Calculations on InGaAlAs3 in Cm, #8 with DFT (r2SCAN) yield a cell length a of 13.63 Å, a unit-cell parameter b of 4.107 Å, a unit cell dimension c of 5.820 Å, a crystal density of 4.918 g/cm^3, an average distance from each atom to its closest neighbor of 2.481 Å and an interaxial angle β in the conventional cell of 115.2 degrees.